Calculated properties

5-atom Pt cluster on θ-TaN(0001) terminated by one monolayer of NH in the next N positions, lowest-energy isomer identified, without surface reaction | DFT (PBEsol) (remark: the same calculation in r2SCAN+rVV10 missed its lab check; a larger cell may hold a lower, longer shape; rests on an intact structure that is metastable against reacting with the surface; the program warned about an electronic state; an idealized termination) | binding energy per atom against free atoms (positive if bound) 4.10 eV
a-In2O3, O atom (neighbours In at 2.07 Å (which has 5 O), In at 2.19 Å (5 O), In at 2.24 Å (5 O), In at 2.46 Å (6 O); 2.88 Å from the defect) at an O vacancy holding one H (charge +1; as H on metal; the missing O was bonded to 4 In; nearest metals In at 2.2 Å, In at 2.3 Å, In at 2.3 Å, In at 2.6 Å and In at 3.9 Å) | r2SCAN meta-GGA (remark: such values missed their lab check; a learned potential made the glass) | quadrupole coupling C_Q of ¹⁷O 2.13 MHz | field-gradient asymmetry η 0.14